According to DFT (LDA), monoclinic zirconium(IV) silicate in P21 (on the lattice of ZrTiO4) has an electron band mass of 1.11 m₀.
According to PBE+D3(BJ), orthorhombic ordered W0.25Mo0.75S2 in Imm2 (-0.5% biaxial strain in the (010) plane) (remark: doubtful) has an electron band mass of 0.55 m₀.
At the DFT-PBEsol level, a sheet of ScGe2SbS5 shows an electron band mass of 1.33 m₀.
At the DFT-PBEsol level, a 2D sheet of germanium(II) selenide shows an electron band mass of 0.32 m₀.